{"compound": "Sr-Ag-Au-Bi compound Sr4AgAu3Bi4", "space_group": "No. 215", "method": "BLYP", "mixing energy relative to SrAuBi and SrAgBi in the F-43m structure [meV/atom]": 1.201}